First-principles data

Ni2AuSn4 intermetallic in R-3m, (10-11)-oriented single crystal, current in the (10-11) plane at 90° to [-12-10], completely diffuse boundary scattering at the surfaces
functional: r²SCAN + a Boltzmann size-effect model
remark: not checked against measurements; its bulk resistivity comes from a calculation that missed its lab check
thin-film resistivity at 295 K and 5 nm thickness: 52.8 μΩ·cm
thin-film resistivity at 295 K and 10 nm thickness: 36.2 μΩ·cm
thin-film resistivity at 295 K and 20 nm thickness: 27.0 μΩ·cm